Simulation summary

With PET-MAD-S 1.6 (machine-learned potential), we obtain for Ba₃Sn₅ [Cmcm, orthorhombic] (biaxially strained by +3% in the (001) plane, cell otherwise fixed) a strain energy of 12.71 meV atom⁻¹ and a ⟨σ_∥⟩ (tension positive) of 1.768 GPa.
Calculations on AgCdAlTe₃ [Cm, monoclinic] (biaxially strained by +1.6% in the (001) plane) with PET-MAD-S 1.6 (machine-learned potential) yield a strain energy of 2.743 meV atom⁻¹ and a ⟨σ_∥⟩ (tension positive) of 0.831 GPa.